DFT results

[DFT (LDA)] rhombohedral Y2SnC in #166: volume per atom = 21.1 Å^3/atom